r2SCAN predicts that orthorhombic Y2Ni2Zn (space group Immm) has an ε_2 at 0.5 eV excluding the intraband (Drude) term of 42, an ε_2 at 0.75 eV excluding the intraband (Drude) term of 49, an ε_2 at 1 eV excluding the intraband (Drude) term of 39, an ε_2 at 1.25 eV excluding the intraband (Drude) term of 29, an ε_2 at 1.5 eV excluding the intraband (Drude) term of 21 and an ε_2 at 2 eV excluding the intraband (Drude) term of 18.

r2SCAN gives trigonal Ti3NbAu2C2 (space group P3m1) an ε_2 at 3 eV excluding the intraband (Drude) term of 13 and an ε_2 at 5 eV excluding the intraband (Drude) term of 11.

r2SCAN predicts that hexagonal Mg3Rh2IrSn3 (space group P-62m) has an ε_2 at 0.5 eV excluding the intraband (Drude) term of 44, an ε_2 at 0.75 eV excluding the intraband (Drude) term of 46, an ε_2 at 1 eV excluding the intraband (Drude) term of 30, an ε_2 at 1.25 eV excluding the intraband (Drude) term of 21, an ε_2 at 1.5 eV excluding the intraband (Drude) term of 21 and an ε_2 at 2 eV excluding the intraband (Drude) term of 15.

r2SCAN predicts that HfAu6Zn6 (space group P6/mmm) has an ε_2 at 3 eV excluding the intraband (Drude) term of 16 and an ε_2 at 5 eV excluding the intraband (Drude) term of 5.7.

r2SCAN gives tetragonal Ca2Cu4Zn3Ga (space group P-4m2) an ε_2 at 0.5 eV excluding the intraband (Drude) term of 108, an ε_2 at 0.75 eV excluding the intraband (Drude) term of 73, an ε_2 at 1 eV excluding the intraband (Drude) term of 41, an ε_2 at 1.25 eV excluding the intraband (Drude) term of 29, an ε_2 at 1.5 eV excluding the intraband (Drude) term of 21 and an ε_2 at 2 eV excluding the intraband (Drude) term of 8.9.

r2SCAN predicts that RhGa2Al6 (space group P-62m) has an ε_2 at 0.5 eV excluding the intraband (Drude) term of 43, an ε_2 at 0.75 eV excluding the intraband (Drude) term of 28, an ε_2 at 1 eV excluding the intraband (Drude) term of 42, an ε_2 at 1.25 eV excluding the intraband (Drude) term of 26, an ε_2 at 1.5 eV excluding the intraband (Drude) term of 25 and an ε_2 at 2 eV excluding the intraband (Drude) term of 48.

r2SCAN predicts that cubic La7Mg (space group Fm-3m) has an ε_2 at 0.5 eV excluding the intraband (Drude) term of 138, an ε_2 at 0.75 eV excluding the intraband (Drude) term of 94, an ε_2 at 1 eV excluding the intraband (Drude) term of 76, an ε_2 at 1.25 eV excluding the intraband (Drude) term of 45, an ε_2 at 1.5 eV excluding the intraband (Drude) term of 35 and an ε_2 at 2 eV excluding the intraband (Drude) term of 20.

r2SCAN predicts that tetragonal Li2Mg3Ir2Al (space group P-4m2) has an ε_2 at 3 eV excluding the intraband (Drude) term of 8.6 and an ε_2 at 5 eV excluding the intraband (Drude) term of 3.5.

r2SCAN predicts that trigonal HfTi3In2C2 (space group P3m1) has an ε_2 at 0.5 eV excluding the intraband (Drude) term of 23, an ε_2 at 0.75 eV excluding the intraband (Drude) term of 30, an ε_2 at 1 eV excluding the intraband (Drude) term of 27, an ε_2 at 1.25 eV excluding the intraband (Drude) term of 18, an ε_2 at 1.5 eV excluding the intraband (Drude) term of 22 and an ε_2 at 2 eV excluding the intraband (Drude) term of 21.

r2SCAN gives monoclinic Ca4Pd2Ga3 (space group C2/m) an ε_2 at 3 eV excluding the intraband (Drude) term of 5.2 and an ε_2 at 5 eV excluding the intraband (Drude) term of 4.7.

r2SCAN gives Zr8In (space group I4/mmm) an ε_2 at 3 eV excluding the intraband (Drude) term of 16 and an ε_2 at 5 eV excluding the intraband (Drude) term of 7.1.

r2SCAN+rVV10 predicts that monoclinic Nb2NiSe4S2 (space group C2/m) has an ε_2 at 3 eV excluding the intraband (Drude) term of 9.0 and an ε_2 at 5 eV excluding the intraband (Drude) term of 11.

r2SCAN gives hexagonal Mg5Au3Sn (space group P6_3/mcm) an ε_2 at 0.5 eV excluding the intraband (Drude) term of 188, an ε_2 at 0.75 eV excluding the intraband (Drude) term of 103, an ε_2 at 1 eV excluding the intraband (Drude) term of 59, an ε_2 at 1.25 eV excluding the intraband (Drude) term of 38, an ε_2 at 1.5 eV excluding the intraband (Drude) term of 31 and an ε_2 at 2 eV excluding the intraband (Drude) term of 14.

r2SCAN predicts that tetragonal LaNi2Ga2 (space group I4/mmm) has an ε_2 at 3 eV excluding the intraband (Drude) term of 12 and an ε_2 at 5 eV excluding the intraband (Drude) term of 8.5.

r2SCAN predicts that hexagonal NbNi6Ga (space group P-6m2) has an ε_2 at 3 eV excluding the intraband (Drude) term of 22 and an ε_2 at 5 eV excluding the intraband (Drude) term of 8.3.

r2SCAN predicts that hexagonal Zr3Rh2CuAl3 (space group P-62m) has an ε_2 at 0.5 eV excluding the intraband (Drude) term of 17, an ε_2 at 0.75 eV excluding the intraband (Drude) term of 28, an ε_2 at 1 eV excluding the intraband (Drude) term of 49, an ε_2 at 1.25 eV excluding the intraband (Drude) term of 43, an ε_2 at 1.5 eV excluding the intraband (Drude) term of 36 and an ε_2 at 2 eV excluding the intraband (Drude) term of 26.